{"formula": "ZrMn2O6", "sg": "P-31m", "case": "at 2.5 GPa", "xc": "DFT (LDA)", "remark": "not the ground state", "maximum site-projected spin moment [Bohr magnetons]": 2.341}